Simulation summary

Compound & Case & Method & Remark & log10 of the uptake rate ratio of Co(0001) to SiO₂ at 150 °C & log10 of the uptake rate ratio of Co(0001) to SiO₂ at 250 °C & log10 of the uptake rate ratio of Co(0001) to SiO₂ at 350 °C \\
\hline
bare Co(0001) surface relative to amorphous SiO₂ with 4.1 OH nm⁻² & initial uptake of dicarbonyl(cyclopentadienyl)(ethyl)ruthenium with no inhibitor, precursor partial pressure 10 Pa & transition-state theory on r²SCAN+rVV10 (no better than guessing on published processes) & this method missed its lab check on sticking probabilities; first steps on ideal surfaces, not a film's selectivity; one patch of a glass that a learned potential made; the slab has a lower form; this approach missed its lab check on selectivity; uptake on Co(0001) may be too high; uptake on SiO2 is rough & 6.3 & 6.1 & 5.9 \\